Computed values

- C14H14CoN2O8 (P-1): r2SCAN+rVV10 (remark: without LO-TO splitting) ω_max(Γ) 3371 cm-1
- 2-manganese tetraphosphide: r2SCAN+SOC (remark: The undoped crystal's own electrons and holes change the coefficient by 10 μV/K or more up to 10¹⁸ per cm³ at 600 K and up to 10²⁰ at 900 K, and the second set's often at heavier doping and lower temperature too. Those values, of which some even have their sign reversed, hang on the gap, and on giving electrons and holes the same relaxation time. r2SCAN usually makes a gap too narrow. HSE06 gives these bands a gap of 1.52 eV) Seebeck coefficient S of the undoped material at 300 K -132 μV/K, Seebeck coefficient S of the undoped material at 600 K -97 μV/K, Seebeck coefficient S of the undoped material at 900 K -42 μV/K
- MgAs2O4 (P42/mbc), at 300 K: r2SCAN phonon frequency at which cumulative κ_lat reaches 50% of the total 53 cm-1, phonon frequency at which cumulative κ_lat reaches 90% of the total 269 cm-1
- WNiCaSrO6 (Pc): r2SCAN+U and HSE06 maximum squared thickness-shear coupling factor 0.5 %, maximum effective transverse piezoelectric coefficient e31,f 0.37 C/m2, maximum thin-film energy harvesting figure of merit 0.85 GPa
- beta-arsenic telluride, electron carriers: r2SCAN+SOC (remark: The undoped crystal's own electrons and holes change the coefficient by 10 μV/K or more up to 10¹⁸ per cm³ at 300 K, up to 10¹⁹ at 600 K and up to 10²⁰ at 900 K, and the second set's often at heavier doping and lower temperature too. Those values hang on the gap, and on giving electrons and holes the same relaxation time. r2SCAN usually makes a gap too narrow. HSE06 gives these bands a gap of 0.38 eV) Seebeck coefficient S at T = 600 K and doping concentration 1e+18 cm⁻³ -91 μV/K, Seebeck coefficient S at T = 600 K and doping concentration 1e+19 cm⁻³ -236 μV/K, Seebeck coefficient S at T = 600 K and doping concentration 1e+20 cm⁻³ -178 μV/K, Seebeck coefficient S at T = 600 K and doping concentration 1e+21 cm⁻³ -91 μV/K
- MoCrAlO6 (P42nm), at 600 K: r2SCAN+U phononic part of the thermal conductivity for heat flow along the crystallographic a axis 7.5 W m-1 K-1, b-axis lattice thermal conductivity 7.5 W m-1 K-1, κph ∥ c 7.7 W m-1 K-1
- Ba3ZnNb2O9 (barium zinc niobate) (P-3m1), electron carriers: r2SCAN+SOC peak relaxation-time-normalized power factor at 300 K 22 ×10¹⁰ W/(m K² s), peak relaxation-time-normalized power factor at 600 K 48 ×10¹⁰ W/(m K² s), peak relaxation-time-normalized power factor at 900 K 66 ×10¹⁰ W/(m K² s)
- SnInCo2O6 (R3), at 600 K: r2SCAN+U wavenumber below which modes carry 50% of the heat in a polycrystal with 100 nm grains 84 cm-1, wavenumber below which modes carry 90% of the heat in a polycrystal with 100 nm grains 171 cm-1
- Ba2Sc2B4O11 (C2/c): r2SCAN conduction-band Fröhlich electron–phonon coupling constant 5.93, Fröhlich coupling constant α for holes 7.18, mean polar LO phonon energy 58 meV
- ULa6O12 (R-3), hole transport: r2SCAN+SOC (remark: The holes are so heavy that they may hop rather than move in bands, which the calculation assumes) peak relaxation-time-normalized power factor at 300 K 14 ×10¹⁰ W/(m K² s), peak relaxation-time-normalized power factor at 600 K 13 ×10¹⁰ W/(m K² s), peak relaxation-time-normalized power factor at 900 K 11 ×10¹⁰ W/(m K² s)
- KLuS2 (potassium lutetium sulfide) (R-3m), at 600 K: r2SCAN phonon frequency at which cumulative κ_lat reaches 50% of the total 61 cm-1, phonon frequency at which cumulative κ_lat reaches 90% of the total 123 cm-1
- VO2 (vanadium dioxide) (Pnma), at 300 K: r2SCAN+U phonon frequency at which cumulative κ_lat reaches 50% of the total 82 cm-1, phonon frequency at which cumulative κ_lat reaches 90% of the total 293 cm-1